{"formula": "Zr₃RhZn₃Ge₂", "sg": "P-62m", "xc": "PET-MAD-S 1.6 (machine-learned potential)", "c44 [GPa]": 87.18, "Poisson's ratio (Voigt–Reuss–Hill average)": 0.294, "longitudinal sound velocity vl (polycrystalline) [km/s]": 5.214, "shear sound speed (polycrystalline) [km/s]": 2.816, "Debye temperature from elastic wave velocities [K]": 364.2}
{"formula": "Ti₅Ir", "sg": "P4/mmm", "xc": "PET-OMat-S (machine-learned potential)", "c44 [GPa]": 75.67, "Poisson's ratio (Voigt–Reuss–Hill average)": 0.316, "longitudinal sound velocity vl (polycrystalline) [km/s]": 5.165, "shear sound speed (polycrystalline) [km/s]": 2.678, "Debye temperature from elastic wave velocities [K]": 350.4}
{"formula": "HfSn₂C₃", "sg": "P3m1", "xc": "MACE-MPA-0 (machine-learned potential)", "c44 [GPa]": 29.56, "Poisson's ratio (Voigt–Reuss–Hill average)": 0.344, "longitudinal sound velocity vl (polycrystalline) [km/s]": 4.879, "shear sound speed (polycrystalline) [km/s]": 2.382, "Debye temperature from elastic wave velocities [K]": 315.1}
{"formula": "MoCu₂Au₂", "sg": "P-3m1", "xc": "SevenNet-l3i5 (machine-learned potential)", "c44 [GPa]": 6.34, "Poisson's ratio (Voigt–Reuss–Hill average)": 0.431}